EAM (force field) run on hcp Cu (space group P63/mmc), (0001) surface, 10.6 Å film finished: specific surface energy = 1.85 J/m^2; vs observed: Cu (Fm-3m): mean surface energy 1.75 J/m² (in ultra high vacuum or helium)
PET-MAD-S 1.6 (machine-learned potential) run on ordered Cd₀.₂Zn₀.₈S₀.₂Te₀.₈ (space group Imm2), (1 0 0) surface plane, 8.7 Å film finished: specific surface energy = 0.35 J/m^2
PBEsol run on PdNiSi₂ (space group P2₁), (1 0 0) surface plane, 9.0 Å film finished: avg. NN distance rNN = 2.352 Å, slab thickness between the outermost nuclei = 8.079 Å, min. internuclear distance = 2.309 Å
PBE+D3(BJ) run on Bi₂SSeTe (space group R3m) finished: average volume per atom = 28.6 Å³ per atom
r²SCAN run on MoSSe, Se-site Cl in a sheet, 25% Cl (remark: doubtful) finished: net spin magnetic moment per cell = 1 Bohr magnetons
PBEsol run on CoFe (space group Pm-3m), (1 1 0) surface plane, 11.9 Å film finished: avg. NN distance rNN = 2.390 Å, slab thickness between the outermost nuclei = 9.964 Å, min. internuclear distance = 2.324 Å
MACE-MPA-0 (machine-learned potential) run on Si3C2Ge (space group I-4m2), N substituting for C, 1 in 10 finished: substitution energy = -0.51 eV
PBEsol run on Cd3SeTe2 (space group Imm2), (100) surface, 4.5 Å film finished: ionisation energy = 5.48 eV
PBEsol run on ordered Sc₀.₅Al₀.₅Hf₂N (space group P-6m2) finished: average volume per atom = 16.4 Å³ per atom
RPBE run on ordered ZnS₀.₅Se₀.₅ (space group P3m1) (remark: doubtful: it includes the strain energy of another functional's geometry) finished: ΔEf = -0.71 eV/atom
HSE06@PBE run on Rh₂S₃, (0001)-cut slab, about 8 Å thick, with Al for the outermost Rh finished: CBM depth below vacuum = 4.97 eV
PET-OMAD-S (machine-learned potential) run on Pt2GeSi (space group P21/m) finished: average volume per atom = 15.5 Å³ per atom